Simulation summary

Q: What does r2SCAN, with HSE06's ε∞ give for MnO7Y3 (C222_1)?
A: The largest coupling of a longitudinal thickness vibration is 0.0 %, the largest longitudinal piezoelectric voltage coefficient is 4.1 mV m/N, the largest harvesting figure e31,f²/ε is 0.1 GPa and the largest coupling of a shear thickness vibration is 0.1 %.

Q: What does r2SCAN, with HSE06's ε∞ give for O6Sr3V (Cmc2_1)?
A: The largest coupling of a longitudinal thickness vibration is 1.1 %, the largest longitudinal piezoelectric voltage coefficient is 35.2 mV m/N, the largest harvesting figure e31,f²/ε is 0.4 GPa and the largest coupling of a shear thickness vibration is 1.0 %.

Task: estimate the a symmetry test for piezoelectricity result for V2Si2O7 (P-1).
Answer: largest coupling of a longitudinal thickness vibration 0.0 %, largest longitudinal piezoelectric strain coefficient 0.0 pC/N, size of the longitudinal piezoelectric coefficient d along c 0.0 pC/N, largest longitudinal piezoelectric stress coefficient 0.00 C/m², largest transverse coefficient e31,f of a clamped film 0.00 C/m² and largest longitudinal piezoelectric voltage coefficient 0.0 mV m/N

Q: What does r2SCAN meta-GGA give for α-B3BiO6?
A: The largest coupling of a longitudinal thickness vibration is 21.6 %, the largest longitudinal piezoelectric strain coefficient is 39.3 pC/N, the largest longitudinal piezoelectric stress coefficient is 1.12 C/m², the largest transverse coefficient e31,f of a clamped film is 0.93 C/m², the largest longitudinal piezoelectric voltage coefficient is 561.2 mV m/N and the largest harvesting figure e31,f²/ε is 10.9 GPa.